Calculated properties

Within PET-OMAD-S+D3(BJ) (machine-learned potential), W2S3Se (Pmm2) (+2% uniaxial strain along [001]) is found to have a strain energy per atom of 4.565 meV atom⁻¹ and a σ (uniaxial, tension positive) of 4.322 GPa.
Co₂Pt₂TiGe (P-6m2, No. 187) was studied in PBE (remark: doubtful: it includes the strain energy of another functional's geometry), where its heat of formation equals -0.26 eV/atom.
MnFePt₆ (P4/mmm, No. 123) (-0.8% (100) biaxial strain) was studied in PET-OMat-S (machine-learned potential), where its strain energy per atom equals 1.334 meV atom⁻¹ and its ⟨σ∥⟩ (tension positive) equals -1.867 GPa.
Ba₃FeN₃ (P6₃/m, No. 176) (-4.5% (0001) biaxial strain) was studied in LDA, where its computed E_gap equals 0.00 eV.